{"compound": "Al8NiCuTa2", "space_group": "#123", "method": "SevenNet-l3i5 (machine-learned potential)", "elastic stiffness c44 [GPa]": 60.03}